Computed values

formula & symmetry & case & method & remark & result \\
\hline
Ga3AuZr2 & R-3m & +2.4% (11-20) biaxial strain, out-of-plane dimension fixed & r2SCAN meta-GGA & - & mean distance to the nearest neighbour 2.817 Å; shortest distance from Zr to its first shell of neighbours 3.111 Å; longest distance from Zr to its first shell of neighbours 3.342 Å \\
Ta5NbMo6 & Immm & -4.5% biaxial strain in the (100) plane & DFT-LDA & - & density of states within about 0.4 eV of the Fermi level 0.656 states/eV per atom \\
VReFe4 & F-43m & -1% biaxial strain in the (001) plane & DFT (PBEsol) & - & volume 11.2 Å³/atom \\
BaTeCl6 & C2 & - & DFT (PBEsol) & - & electron effective mass 0.56 m_e \\
InSb2Se4 & Cm & Cm-ordered & r²SCAN+D3(BJ) & - & formation energy -0.35 eV/atom \\
Mg3HgSTe3 & R3m & - & DFT (PBEsol) & - & formation energy -0.74 eV/atom \\
Au5Cr3 & Cmmm & - & PET-OMat-S (machine-learned potential) & not the ground state & volume 17.2 Å³/atom \\
elemental nitrogen & P63/mmc & +2% (0001) biaxial strain, out-of-plane dimension fixed & r²SCAN+D3(BJ) & - & energy relative to the unstrained cell -1.367 meV/atom; mean in-plane stress, positive in tension 0.155 GPa \\
Pt2TiS6 & R-3 & under 6 GPa & r²SCAN+D3(BJ) & - & hole mass (harmonic mean over directions) 0.416 m_e \\
In4Ti7 & R-3m & under uniaxial strain of +1% in the [0001] direction & BEEF-vdW & - & density of states within about 0.4 eV of the Fermi level 1.312 states/eV per atom; spin polarisation near the Fermi level -6.29 % \\
Ni2Sc7Te2 & Imm2 & - & HSE06 hybrid DFT & - & volume 21.5 Å³/atom \\
C2H3AuClN & P21/m & under 0.5 GPa & SevenNet-l3i5+D3(BJ) (machine-learned potential) & - & volume 13.0 Å³/atom \\